Computed values

| Compound | Symmetry | System | Theory | Remark | ⁹¹Zr anisotropic hyperfine coupling constant b (A∥ = a + 2b) [MHz] |
|---|---|---|---|---|---|
| m-ZrO$_{2}$ | - | Te dopant on an O site, charge -1, spin 1/2, on the O site with 3 Zr at a mean 2.09 Å, about C1 symmetry, nucleus: Zr with 7 O at 2.04 to 2.39 Å and 1 Te at 3.41 Å, 4.12 Å from the atom with the most spin | PBEsol on HSE06 geometries | hardly checked against measurements for such a metal; the orbital term is left out, and may be large; the isotropic part lacks core polarization | 1.34 |
| HfZrO$_{4}$ (hafnium zirconium oxide) | Pc, monoclinic | Rh dopant on a Hf site, polar orthorhombic phase, Hf and Zr in alternate (001) planes, charge +1, spin 1, about C1 symmetry, nucleus: Zr with 7 O at 2.03 to 2.33 Å, 3.4 Å from the atom with the most spin | DD-PBE0 on HSE06 geometries | hardly checked against measurements for such a metal; the isotropic part lacks core polarization | -0.69 |